DFT results

DFT (r2SCAN) run on Hf at the hcp Ru Σ7 (21-30)[0001] symmetric tilt GB, 0.61 nm² per solute atom (remark: not checked against measurements; the host has moments that may be an artifact) finished: solute segregation energy at the fracture surface, lowest-energy site of both surfaces, relative to a substitutional site in bulk Ru (negative means attraction to the surface) = -1.59 eV